r2SCAN+rVV10 gives a shorted capacitor of wurtzite Al0.67Sc0.33N (0001) between SrO-ended SrIrO3(001) electrodes (8 cation planes thick, ordered alloy with zigzag chains of the rarer cation, cubic perovskite SrIrO3 strained to fit the film, single domain, polarity named as it started, at the interface that the polarization points toward) (remark: not checked against measurements; the electrode is strained by up to 5.1%; the film didn't stay uniform, so its phase and any polarization are only the starting ones; an electrode reconstructed; an interface reacted) an area-normalised count of contacts from film aluminum to electrode oxygen of 4.8 per nm², a smallest interatomic separation between film-side Al and electrode-side O of 1.74 Å, an avg. contact length, film Al to electrode O of 1.75 Å, an area-normalised count of contacts from film scandium to electrode oxygen of 1.2 per nm², a smallest interatomic separation between film-side Sc and electrode-side O of 1.89 Å and an avg. contact length, film Sc to electrode O of 1.89 Å.